Simulation summary

r²SCAN ΔSCF on r²SCAN+rVV10 geometries gives a C atom (in C4F6, which has no bond to the surface; bonded to 2 F and 2 C; one of 2 alike) of reacted octafluorocyclobutane (split into C4F6 (with no bond to the surface) and 2 × F (on Si)) on bare NiSi(010), in the setting Pnma, whose b is the shortest axis (coverage 0.89 per nm²) (remark: not checked against measurements; the thin slab distorts; the surface is metastable, as it has a lower form; other products may be lower) an initial-state part of the C 1s shift (relative to C bonded to 2 F and 2 C in gaseous C4F8, after adding the adsorbate-free surface's work function) of -0.12 eV.
r²SCAN ΔSCF on r²SCAN+rVV10 geometries gives a C atom (bonded to 3 H and N; C-N 1.45 Å; one of 2 alike) of intact adsorbed Ta(NMe2)5 on adsorbate-free CoSi2(111) cut to expose an intact Si-Co-Si sandwich layer (areal coverage of 0.91 per square nanometer) (remark: not checked against measurements; at best metastable, as a reacted form is lower) an initial-state part of the C 1s shift (relative to C bonded to 3 H and N in gaseous Ta(NMe2)5, after adding the adsorbate-free surface's work function) of 2.07 eV.
r²SCAN ΔSCF on r²SCAN+rVV10 geometries predicts that a C atom (bonded to 3 H and C; 2.4 Å above the adsorbate-free surface's top heavy atom) of intact adsorbed Si(OEt)4 on Ru(0001)-(2×2) with 0.25 ML of O in hcp sites (areal coverage of 0.99 per square nanometer) (remark: not checked against measurements) has an initial-state part of the C 1s shift (relative to C bonded to 3 H and C in gaseous Si(OEt)4, after adding the adsorbate-free surface's work function) of 1.30 eV.
r²SCAN ΔSCF on r²SCAN+rVV10 geometries predicts that a C atom (in C10H9Ru; bonded to H, 2 C and Ru; one of 9 alike) of reacted RuCp2 (split into C10H9Ru (on Co) and H (on Co)) on bare (0001)-oriented cobalt surface (areal coverage of 1.19 per square nanometer) (remark: not checked against measurements; other products may be lower) has an initial-state part of the C 1s shift (relative to C bonded to H, 2 C and Ru in gaseous RuCp2, after adding the adsorbate-free surface's work function) of 1.65 eV.
r²SCAN ΔSCF on r²SCAN+rVV10 geometries predicts that a C atom (in C6H16NSi; bonded to H, N and 2 C; one of 2 alike) of reacted SiH3(NiPr2) (split into C6H16NSi (on O) and H (on Mo)) on Mo(110)-(2×1)-O (θ = 1/2, 3-fold hollow sites) (areal coverage of 0.89 per square nanometer) (remark: not checked against measurements; other products may be lower) has an initial-state part of the C 1s shift (relative to C bonded to H, N and 2 C in gaseous SiH3(NiPr2), after adding the adsorbate-free surface's work function) of 0.95 eV.
r²SCAN ΔSCF on r²SCAN+rVV10 geometries predicts that a C atom (bonded to 3 H and C) of intact adsorbed EtCOOH on bare (111)-oriented iridium surface (areal coverage of 0.98 per square nanometer) (remark: not checked against measurements) has an initial-state part of the C 1s shift (relative to C bonded to 3 H and C in gaseous EtCOOH, after adding the adsorbate-free surface's work function) of 1.13 eV.
r²SCAN ΔSCF on r²SCAN+rVV10 geometries predicts that a C atom (bonded to O and 2 C; C-O 1.27 Å, C-C 1.39 to 1.54 Å) of intact adsorbed hexafluoroacetylacetone (enol) on amorphous Al2O3 bearing 7.2 OH groups per square nanometer (areal coverage of 0.90 per square nanometer) (remark: not checked against measurements; one small patch, and a learned potential made the glass; the surface is metastable, as it has a lower form) has an initial-state part of the C 1s shift (relative to C bonded to O and 2 C in gaseous Hhfac, 1.31, 1.36 and 1.52 Å from its heavy neighbours) of 0.27 eV.
r²SCAN ΔSCF on r²SCAN+rVV10 geometries gives a C atom (in C3H9OSi; bonded to 3 H and Si; one of 3 alike) of reacted SiMe3(OMe) (split into C3H9OSi (on Al and Ru) and CH3 (on Al and Ru)) on bare RuAl(110) surface (areal coverage of 1.00 per square nanometer) (remark: not checked against measurements; other products may be lower) an initial-state part of the C 1s shift (relative to C bonded to 3 H and Si in gaseous SiMe3(OMe), after adding the adsorbate-free surface's work function) of 0.96 eV.
r²SCAN ΔSCF on r²SCAN+rVV10 geometries gives a C atom (in C2H3O2; bonded to 2 O and C) of reacted acetic acid (split into C2H3O2 (on In) and H (on O)) on uncovered (111) face of In2O3 in its bixbyite form (areal coverage of 0.56 per square nanometer) (remark: not checked against measurements; other products may be lower) a C 1s chemical shift in the initial-state approximation, referenced to carbon bonded to 2 O and one C in the free AcOH molecule of 0.68 eV.
r²SCAN ΔSCF predicts that C_O in monoclinic gallia (charge 0, on the O site with 3 Ga at 1.84 to 1.94 Å, atom: C with 1 O at 1.62 Å and 3 Ga at 1.94 to 1.97 Å, part of the defect) (remark: such values missed their lab check) has an initial-state component of the C 1s XPS chemical shift, referenced to the carbon interstitial in the +4 charge state of -7.39 eV.
r²SCAN ΔSCF on r²SCAN+rVV10 geometries gives a C atom (in C6H16HfN2; bonded to 3 H and N; one of 2 alike) of the adsorbed product of the step O-H* + O-Hf(NEtMe)3* → (O)2Hf(NEtMe)2* + HNEtMe (earlier: Hf(NEtMe)4 binds at O-H and loses NEtMe as HNEtMe) on hydroxylated (0001) surface of hexagonal La2O3 with 10.0 OH groups per nm² (areal coverage of 0.83 per square nanometer) (remark: not checked against measurements; one of several forms of this termination; the surface is metastable, as it has a lower form; the product may have lower forms) an initial-state component of the C 1s XPS chemical shift relative to carbon bonded to 3 H and N in gaseous tetrakis(ethylmethylamido)hafnium of -0.91 eV.
r²SCAN ΔSCF on r²SCAN+rVV10 geometries gives a C atom (bonded to 2 H, O and C) of intact adsorbed EtOH on bare NiAl(110) surface (areal coverage of 1.08 per square nanometer) (remark: not checked against measurements) an initial-state part of the C 1s shift (relative to C bonded to 2 H, O and C in gaseous EtOH, after adding the adsorbate-free surface's work function) of 1.82 eV.
r²SCAN ΔSCF on r²SCAN+rVV10 geometries predicts that a C atom (in C5H3F6O2; bonded to 3 F and C; one of 2 alike) of reacted hexafluoroacetylacetone (enol) (turned into C5H3F6O2 (with H from the slab, on Si)) on Si(111) slab with every first-layer Si singly terminated by H (areal coverage of 0.87 per square nanometer) (remark: not checked against measurements; other products may be lower) has an initial-state part of the C 1s shift (relative to C bonded to 3 F and C in gaseous Hhfac, 1.34, 1.34, 1.34 and 1.52 Å from its heavy neighbours) of -0.99 eV.
r²SCAN ΔSCF on r²SCAN+rVV10 geometries predicts that a C atom (in C2H5Al; bonded to 2 H and Al) of the adsorbed product of the step O-AlMe2* + H → O-AlMe(CH2)* + H2 (earlier: AlMe3 monomer binds at O-H and loses Me as CH4) on α-cristobalite SiO2(101) with 4.9 single silanols per nm² (coverage 0.61 per nm²) (remark: not checked against measurements; the product may have lower forms; about the mean of a spin-split line) has a C 1s BE shift (initial-state only, vs. C bound to 3 H and Al in Me3Al gas) of 0.99 eV.
r²SCAN ΔSCF on r²SCAN+rVV10 geometries gives a C atom (in CH3O2S; bonded to 3 H and S) of reacted MeSO3H (split into CH3O2S (on Ti) and OH (on Ti)) on bare TiN(100) surface (areal coverage of 0.86 per square nanometer) (remark: not checked against measurements; other products may be lower) an initial-state part of the C 1s shift (relative to C bonded to 3 H and S in gaseous MeSO3H, after adding the adsorbate-free surface's work function) of -1.12 eV.
r²SCAN ΔSCF on r²SCAN+rVV10 geometries predicts that a C atom (in C2H3O2; bonded to 2 O and C) of reacted acetic acid (split into C2H3O2 (on Hf) and H (on O)) on HfO2 (amorphous, 6.7 surface F per nm²) (areal coverage of 0.84 per square nanometer) (remark: not checked against measurements; one small patch, and a learned potential made the glass; the surface is metastable, as it has a lower form; other products may be lower) has a C 1s chemical shift in the initial-state approximation, referenced to carbon bonded to 2 O and one C in the free AcOH molecule of 1.30 eV.
r²SCAN ΔSCF on r²SCAN+rVV10 geometries predicts that a C atom (bonded to 3 H and C) of intact adsorbed acetic acid on bare (111)-oriented rhodium surface (areal coverage of 1.01 per square nanometer) (remark: not checked against measurements) has an initial-state part of the C 1s XPS chemical shift relative to carbon with 3 H and one C as bonded neighbors in AcOH vapor (work function of the surface before adsorption added) of 1.15 eV.
r²SCAN ΔSCF on r²SCAN+rVV10 geometries predicts that a C atom (bonded to 2 H, O and C) of intact adsorbed EtOH on bare (111)-oriented copper surface (areal coverage of 1.14 per square nanometer) (remark: not checked against measurements) has an initial-state part of the C 1s shift (relative to C bonded to 2 H, O and C in gaseous EtOH, after adding the adsorbate-free surface's work function) of 1.40 eV.
PBEsol ΔSCF on HSE06 geometries gives a C atom (bonded to 4 Si at 1.85 to 1.90 Å; 2.6 Å from the defect's centre; 1.4 Å into the 4H-SiC from the interface at the Si face (0001) of 4H-SiC) at a C dangling bond (backed by three Si, a C adatom on the hollow site) (charge 0; spin moment 1 μB; 0.4 Å into the amorphous SiO2 from the interface at the Si face (0001) of 4H-SiC) in a stack of SiO2 on the polar planes of SiC (4H polytype, model 4) (remark: atoms' shifts narrowly missed their lab check; one small model of the interface) a C 1s initial-state shift with respect to the average binding energy in the interior of the 4H-SiC without the defect of -0.24 eV and a C 1s binding energy shift due to final-state effects, relative to the average inside the 4H-SiC with the defect absent of 0.04 eV.